Calculated properties

* bare Ru(0001) versus methylated amorphous SiO2 (a model of SiOCH), with 2.8 Si-CH3 and 1.4 OH per nm², initial uptake of (2,4-dimethylpentadienyl)(ethylcyclopentadienyl)ruthenium after the inhibitor acetylacetone (enol) (100 Pa; a full layer wherever it stays), precursor at 10 Pa: transition-state theory on r²SCAN+rVV10 (no better than guessing on published processes) (remark: this method missed its lab check on sticking probabilities; first steps on ideal surfaces, not a film's selectivity; one patch of a glass that a learned potential made; the limits are for a further step that takes 1 s or no time; the slab may have a lower form; this approach missed its lab check on selectivity; uptake on Ru(0001) may be too high; uptake on SiOCH may be too low) lower estimate of log10 of the relative uptake rate, Ru(0001) vs. SiOCH, at T = 150 °C -0.9, orders of magnitude by which uptake on Ru(0001) is faster than on SiOCH at 150 °C, upper limit 0.6